{"formula": "beta-cristobalite SiO2", "sg": "I-42d", "case": "(100)-plane biaxial strain: +2.4%", "xc": "PBEsol", "remark": "doubtful: two programs disagree under PBEsol", "orientationally averaged effective hole mass (harmonic average) [m_e]": 3.042}
{"formula": "C8H6O2", "sg": "P2_1/c", "xc": "rVV10", "remark": "doubtful", "orientationally averaged effective hole mass (harmonic average) [m_e]": 3.721}